Computed values

| Crystal | Symmetry | Case | Functional | Remark | Result | experiment |
|---|---|---|---|---|---|---|
| Rb₂AgCrCl₆ | No. 1 | - | DFT (r2SCAN) | - | unit-cell edge length a 7.128 Å; lattice parameter b 7.141 Å; c-axis length 17.49 Å | - |
| Fe₆Mn₂Co | No. 148 | - | hybrid DFT (HSE06) | - | magnetization M 3.11 Bohr magnetons per atom | - |
| PdAsS | No. 198 | - | MACE-MPA-0 (machine-learned potential) | - | enthalpy of formation -0.36 eV atom⁻¹ | - |
| Ti₂Mo₂C₃ | No. 166 | neutral C vacancy (VC) (next to 3 Mo and 3 Ti), 28 atoms per supercell | DFT (r2SCAN) | - | mean outward displacement of first-shell atoms from the defect site 0.033 Å; greatest distance moved by any host atom 0.063 Å | - |
| Zr₂AlC | No. 166 | (112̄0) surface plane, d_slab = 4.9 Å | MACE-MPA-0 (machine-learned potential) | - | specific surface energy 2.07 J/m2 | - |
| Zr5Ru4Cu | P4/mmm | (101) surface, 12.6 Å film | DFT-PBEsol | - | density of states within about 0.2 eV of the Fermi energy 0.649 states/eV per atom | - |
| Mg2Pd3Sn3 | P63/mcm | Li substituting for Mg, 1 in 8 | r²SCAN+SOC | - | density of states within about 0.4 eV of the Fermi energy 0.328 states/eV per atom | - |
| ordered GaSe₀.₅S₀.₅ | - | 2D slab | hybrid DFT (HSE06) | - | unit-cell edge length a 3.697 Å; lattice parameter b 6.396 Å; thickness t measured between outermost atomic centres 4.840 Å | - |
| V7W2Mo2 | C2/m | - | DFT (r2SCAN) | - | unit-cell edge length a 12.68 Å; lattice parameter b 4.279 Å; c-axis length 6.647 Å; volumetric mass density 9.801 g/cm³; ⟨dNN⟩ 2.597 Å; cell angle beta (conventional cell) 120.6 deg | - |
| Ir₂Rh | No. 139 | (101) surface plane, d_slab = 10.5 Å | DFT-PBEsol | - | vacuum work function 5.13 eV | - |
| lanthanum orthoniobate | No. 36 | - | hybrid DFT (HSE06) | - | unit-cell edge length a 3.925 Å; lattice parameter b 14.68 Å; c-axis length 5.669 Å; volumetric mass density 6.013 g/cm³; ⟨dNN⟩ 2.008 Å; minimum atomic pair distance r_min 1.862 Å | LaNbO4 (monoclinic, C2/c): density = 5.906 g/cm³ (powder, X-ray density, XRD unit cell) |
| MgPd₃Cu₂ | No. 164 | (101̄0) surface plane, d_slab = 3.7 Å | DFT (r2SCAN) | doubtful | density of states within about 0.2 eV of the Fermi energy 0.365 states/eV per atom | - |